Q: What does DFT-r2SCAN give for Sr4GeSi3 (space group Pmm2)?
A: The minimum Si–Si interatomic distance is 2.50 angstrom, the shortest Ge–Si bond length is 2.55 angstrom, the shortest Sr–Ge bond length is 3.26 angstrom and the shortest Sr–Si bond length is 3.27 angstrom.